crystal  symmetry  case  experiment  method  work function φ [eV]
ReSTe  #216  (001) face, 10.2 Å film  -  DFT-PBE  4.63
Ni2Si  #225  (110) face, 13.2 Å film  Ni2Si (Pnma): work function = 4.94 eV  DFT-PBE  4.86
TiW  #65  (100) face, 6.3 Å film  -  DFT-PBE  3.67
bcc Fe  -  (001) face, 9.8 Å film  work function = 4.4 eV ((001) face, approximate value)  DFT-PBE  3.56